Formula & Symmetry & Theory & Field gradient Vzz (Pt) [×10²¹ V/m²] & Field gradient's asymmetry (Pt) \\
\hline
Ti$_{2}$Pd$_{5}$Pt & Pbam & DFT (r2SCAN) & -14.9 & 0.10 \\